| crystal | space group | system | theory | result |
|---|---|---|---|---|
| GeSi$_7$C$_2$ | R3m, No. 160 | at p = 4 GPa | r2SCAN | lattice constant a 3.524 Å; c lattice constant 44.21 Å; density 3.073 g/cc; avg. NN distance r$_{NN}$ 2.103 Å; minimum distance from C to its nearest neighbors 1.885 Å; longest center-to-vertex distance in the C coordination polyhedron 2.121 Å |
| ZrIBr$_2$ | Ama2, No. 40 | - | r²SCAN+D3(BJ) | lattice constant a 6.302 Å; lattice parameter b 6.849 Å; c lattice constant 12.52 Å; density 4.647 g/cc; avg. NN distance r$_{NN}$ 2.750 Å; average distance from I to its 2 nearest neighbors 2.894 Å |